Simulation summary

| Formula | Space group | Case | Method | Remark | Result |
|---|---|---|---|---|---|
| H-covered Si(001)-2×1 | - | reaction GeH4(g) + H* → GeH3* + H2(g) (exchange with a surface group; the molecule's Ge atom gives one of its own H atoms to the leaving group, and takes the surface's) at a surface Si atom, 2.36 nm² cell | ωB97M-V//r2SCAN+rVV10 | not checked against measurements | adsorption energy before reaction (negative if bound) -0.27 eV; reaction energy (from the separated reactants to the separated products) -0.25 eV; reaction energy (from the separated reactants to the adsorbed products, before desorption) -0.29 eV; desorption energy of the gaseous product 0.04 eV |
| Co at the Σ7 (321)[-111] symmetric tilt grain boundary in fcc Rh | - | substituting for Rh, 1.23 solute atoms per nm² | LDA | - | magnetic moment of the Co solute 1.25 μB |
| gas-phase dissociative electron capture by [InCl3(thf)] producing [InCl3]⁻ and neutral tetrahydrofuran | - | thf: tetrahydrofuran | ωB97M-V//ωB97X-D3(BJ) | not checked against measurements | thermochemical threshold energy at 0 K -1.24 eV |
| clean c-TaN(100) with a distorted structure | - | C atom (bonded to H, C and N, and to Ta of the surface; one of 2 alike) of intact adsorbed pyridine, surface coverage 0.65 nm⁻² | RPBE ΔSCF on r2SCAN+rVV10 geometries | its lab check passed, but had no case like this; the thin slab distorts; the surface is metastable, as it has a lower form; the slab is probably too thin, so it may be 0.4 eV off | core-level C 1s binding energy (from the Fermi level, calibrated to one measured line) 285.25 eV |
| YAgSi | P-62m, hexagonal | r2SCAN-relaxed structure | r2SCAN with spin–orbit coupling + Boltzmann transport with a constant mean free path | the same calculation in r2SCAN missed its lab check; so anisotropic that a polycrystal's value can lie far from the mean | ordinary weak-field Hall coefficient at 295 K (negative if electron-like) (field along a) -53.0 ×10⁻¹⁰ m³/C; ordinary weak-field Hall coefficient at 295 K (negative if electron-like) (field along c) 83.3 ×10⁻¹⁰ m³/C; ordinary weak-field Hall coefficient at 295 K (negative if electron-like) (averaged over directions) -7.55 ×10⁻¹⁰ m³/C |
| wurtzite aluminium nitride | - | aluminum vacancy defect (VAl), charge -2, spin 1/2, about Cs symmetry, nucleus: N with 3 Al at 1.79 to 1.80 Å, 3.48 Å from the atom with the most spin, mean of 2 alike | HSE06 | - | isotropic ¹⁴N hyperfine coupling a 2.25 MHz; axial ¹⁴N hyperfine coupling b (A∥ = a + 2b) 1.64 MHz; quadrupole coupling eQVzz/h of ¹⁴N -0.52 MHz; field-gradient asymmetry η 0.37; net spin on the atom (in its Voronoi cell) 0.030 electrons; net s spin on the atom (in its PAW sphere) 0.001 electrons |
| clean Ru(0001) surface | - | Cl atom (bonded to 3 Ru of the surface) of the adsorbed product of the step MoO2Cl2 → MoO2Cl* + Cl*, surface coverage 0.99 nm⁻² | r2SCAN+rVV10 | the product may have lower forms | shortest bond length Cl-Ru (to the surface) 2.45 Å; longest bond length Cl-Ru (to the surface) 2.48 Å; height above the adsorbate-free surface's top heavy atom 1.9 Å |
| vapor-phase SiH2(NCO) splitting into neutral SiH2 and NCO fragments | - | - | PBE0-D3(BJ)//ωB97X-D3(BJ) | not checked against measurements | bond dissociation energy at 0 K 4.18 eV |
| surface-hydroxylated m-HfO2(-111) (2.3 OH_t and 2.3 OH_br per nm²) | - | C atom (in C6H17HfN2; bonded to 2 H, N and C; one of 2 alike) of the adsorbed product of the step O-Hf(NEtMe)3* → O-HfH(NEtMe)2* + MeN=CHMe (earlier: Hf(NEtMe)4 binds at O-H and loses NEtMe as HNEtMe), surface coverage 0.76 nm⁻² | r2SCAN ΔSCF on r2SCAN+rVV10 geometries | its lab check passed, but had no case like this; the product may have lower forms | core-level C 1s binding energy (from the vacuum level of the adsorbate-free surface, calibrated to one measured line) 290.65 eV |
| reaction of TaCl5 with HI to form TaCl4I and HCl in the gas phase | - | - | r2SCAN-D4//ωB97X-D3(BJ) | the same calculation in ωB97M-V missed its lab check on activation energies; the saddle lies below the separated products | activation enthalpy at 298 K (from separated reactants, singlet path) 15.9 kJ/mol |
| 180° wall with an (010) wall plane in the polar o-phase (Pca2_1) of ZrO2 | - | with the tetragonal pattern reversed and the polar layers shifted by half a cell, strained across the polar axis by 0% along a and -3% along b | HSE06 on r2SCAN+rVV10 geometries | not checked against measurements | wall energy 173.3 mJ/m²; barrier for the whole wall to move one step (with oxygen staying in its cation tetrahedron) 461.5 mJ/m² |
| hexagonal GaN (P63mc) with Be substituting for 6.25% of the Ga atoms (2.7×10²¹ cm⁻³) | - | neutral dopants on a regular lattice, r2SCAN cell of the dopant-free crystal, SOC off | r2SCAN | the same calculation in HSE06 missed its lab check | optical effective mass of the holes 1.51 m_e; unscreened plasma energy 1.58 eV |
| isolated neutral Be–Lu atom pair | - | spin treatment: unrestricted, state: lowest found | scalar-relativistic r2SCAN | - | net number of unpaired spins (0.15 Å apart) 5; net number of unpaired spins (0.2 Å apart) 5; net number of unpaired spins (0.25 Å apart) 5; net number of unpaired spins (0.3 Å apart) 5; net number of unpaired spins (0.35 Å apart) 3; net number of unpaired spins (0.4 Å apart) 1 |
| α-quartz SiO2 | P3221 | Pt on Si's site, in its lowest form at each charge | r2SCAN | the spin is unsure; not checked against measurements | transition level above valence band (+1/0) 0.90 eV; pressure coefficient of the transition level's height above the valence band (+1/0) 153 meV/GPa; pressure coefficient of the transition level's depth below the conduction band (+1/0) -60 meV/GPa |
| clean Mo(110) surface | - | bis(ethylcyclopentadienyl)ruthenium adsorbed on a full inhibitor layer of butanethiol (bound by BuSH → C4H9S* + ½ H2; 5.9 per nm²), at a gas pressure of 10 Pa, in a 1.54 nm² simulation cell | transition-state theory on r2SCAN+rVV10 | not checked against measurements; with estimated vibrations | log10 of the equilibrium fractional coverage by the intact molecule, ignoring reactions (250 °C) -10.2 |
| the gas-phase reaction ScCl2(OtBu) → ScCl2 + OtBu | - | - | PBE0-D3(BJ) | - | Sc-O distance to the leaving ligand in the reactant 1.813 Å; total Wiberg-Mayer bond order to the leaving ligand 1.09; relaxed force constant of the bond that breaks 415 N/m; Bader charge on the leaving ligand in the reactant -0.60 e; electronic dissociation energy to unrelaxed fragments 499 kJ/mol |
| a-InGaZnO4 (cooling rate 270 K/ps) | - | O atom (neighbours Ga at 1.79 Å (which has 3 O), Zn at 2.06 Å (4 O), In at 2.15 Å (6 O); 2.83 Å from the defect) at an O vacancy (charge +1; the missing O was bonded to 1 In, 1 Ga and 2 Zn; nearest metals Ga at 1.7 Å, In at 2.4 Å, Zn at 2.4 Å, Zn at 2.9 Å and Zn at 3.4 Å) | HSE06 on r2SCAN geometries | not checked against measurements; a learned potential made the glass; the structure isn't a minimum in HSE06; this form is never the stable one in HSE06 | isotropic ¹⁷O hyperfine coupling -47.1 MHz; principal ¹⁷O hyperfine value (smallest in size) -32.6 MHz; principal ¹⁷O hyperfine value (middle in size) -33.6 MHz; principal ¹⁷O hyperfine value (largest in size) -75.2 MHz |
| gas-phase reaction BMe(OMe)2 → BMe(OMe) + OMe | - | - | CCSD(T)//PBE0-D3(BJ) | not checked against measurements | bond dissociation enthalpy at 298 K 563.0 kJ/mol |
| the reaction CH2C(CH2)NCH* → CH2C(CH2)N* + CH* on Si-terminated CoSi2(111) | - | - | optB88-vdW//rev-vdW-DF2 | the same calculation in rev-vdW-DF2 missed its lab check | activation barrier from the adsorbed reactant 0.89 eV |
| amorphous indium-zinc oxide (1:1 In:Zn) | - | Zn atom (with a share of the trapped electrons; neighbours O at 2.02, 2.02 and 2.05 Å; nearest metal In at 2.71 Å; 1.7 Å from the defect) at an O vacancy (charge 0; the missing O was bonded to 2 In and 3 Zn; nearest metals Zn at 1.7 Å, In at 2.0 Å, Zn at 2.2 Å, Zn at 2.6 Å and In at 2.6 Å) | r2SCAN | a learned potential made the glass | gain of s electrons in the atom's sphere (relative to the same atom without the defect) 0.05 |
| wurtzite GaN | P63mc | interstitial Ni, in its lowest form at each charge | HSE06 | not checked against measurements | lowest principal value of the elastic dipole (positive if it expands the crystal) (charge +2, Fermi level at the valence band top) 6.2 eV; middle principal value of the elastic dipole (positive if it expands the crystal) (charge +2, Fermi level at the valence band top) 15.5 eV; highest principal value of the elastic dipole (positive if it expands the crystal) (charge +2, Fermi level at the valence band top) 15.5 eV |
| gas-phase reaction Si(CH3)3(OH) → Si(CH2)(CH3)2 + H2O | - | - | ωB97M-V//PBE0-D3(BJ) | this method missed its lab check on main-group barriers; the saddle lies below the separated products | activation enthalpy at 298 K (one step) 298.0 kJ/mol |
| zircon-type hafnium(IV) silicate | - | pair made of oxygen-site nitrogen and silicon-site phosphorus (NO–PSi), charge -2, Cs symmetry, atom: the defect's N, with 1 P, 2 Hf and 2 O as neighbours | r2SCAN | - | single-atom (Einstein) wavenumber (stiffest axis, with all other atoms held) 1013 cm-1; single-atom (Einstein) wavenumber (middle axis, with all other atoms held) 667 cm-1; single-atom (Einstein) wavenumber (softest axis, with all other atoms held) 331 cm-1 |
| gas-phase reaction SeH(iBu) → SeH + iBu | - | - | ωB97M(2)//PBE0-D3(BJ) | - | bond dissociation enthalpy at 298 K 270.8 kJ/mol |
| reaction Cu(cod)* → Cu* + cod* on Al-terminated θ-CuAl2(001) | - | cod: 1,5-cyclooctadiene | r2SCAN+rVV10//rev-vdW-DF2 | this method puts whole depositions too far uphill; the surface itself rearranges | reaction energy (each species adsorbed separately) 0.16 eV |
| Cu atom dissolved interstitially in amorphous Si3N4 | - | in charge state +2, EF = (E_VBM + E_CBM)/2, averaged over the most favourable site per cell | HSE06 on r2SCAN geometries | not checked against measurements; a learned potential made the glass; an electronic state is unsure; the guest binds to a flaw of the glass in some cells | solution energy (against a free Cu atom) -0.46 eV |
| Ru(H2NSO3)(H2O)5²⁺ (aq) | - | octahedral, doublet, ligand bound by 1 amide N; ligand, in any protonation state: sulfamate | B3LYP-D4/C-PCM with 12 explicit outer waters | - | mean bond length from Ru to the ligand's amide N 2.132 Å; mean bond length from Ru to water 2.048 Å; number of hydrogen bonds donated to the outer waters 10; number of hydrogen bonds accepted from the outer waters 3 |
| clean Ir(111) surface | - | Br atom (in Br2Si; bonded to Si) of reacted SiBr4 (split into Br2Si (on Ir) and 2 × Br (on Ir)), surface coverage 0.98 nm⁻² | r2SCAN on r2SCAN+rVV10 geometries | other products may be lower | Bader charge of Br (ground state) -0.65 e; Bader charge of Br (with the core hole, counting its charge) -0.02 e; adsorbate's gain of Bader electrons with the core hole (which overstates the charge transfer) 0.89 |
| pristine RuAl (110) facet | - | O atom (in CO; bonded to C) of reacted COS (split into CO (on Ru) and S (on Al and Ru)), surface coverage 1.00 nm⁻² | r2SCAN ΔSCF on r2SCAN+rVV10 geometries | not checked against measurements; other products may be lower | core-level O 1s binding-energy shift (relative to O bonded to C in gaseous COS, after adding the adsorbate-free surface's work function) -3.98 eV; initial-state part of the O 1s shift (relative to O bonded to C in gaseous COS, after adding the adsorbate-free surface's work function) -0.77 eV; final-state (screening) part of the O 1s shift (relative to O bonded to C in gaseous COS, after adding the adsorbate-free surface's work function) -3.21 eV |
| gas-phase reaction SiCl(CH3)3 + cyclo[OSiH2OSiH2OSiH2] → Si(CH3)3(OSiH2OSiH2OSiH2Cl) | - | second reactant: a molecular model of a siloxane ring of three Si; surface modeled: silica | ωB97X-D3(BJ) | - | Hirshfeld charge on the less positive Si at the reaction site in the product 0.43 e; Hirshfeld charge on the more positive Si at the reaction site in the product 0.45 e |
| gas-phase oxidative addition Ir(EtCp) + HCl → IrH(EtCp)Cl | - | - | PW6B95-D3(BJ)//ωB97X-D3(BJ) | the same calculation in ωB97M-V missed its lab check on transition metals' reaction enthalpies; strong spin-orbit coupling is left out | reaction enthalpy at 298 K -347.5 kJ/mol |
| methylated silica glass (SiCOH) with three Si atoms for every two methyl groups (simulation cell Si27C18O45H54) | - | one NO molecule | PBE0-D3(BJ) on r2SCAN+rVV10 geometries | not checked against measurements; the glass is a bond-switching model; the search can miss sites where the gas takes an electron or reacts; in some cells one of the path's saddles is unconfirmed, so the barrier may be too low, or the top is approximate, as no saddle converged, or what the saddle joins is unconfirmed, or a structure isn't fully relaxed | barrier to diffusion (highest point of the easiest path through the glass, relative to the lowest site, median over 5 cells) 0.35 eV |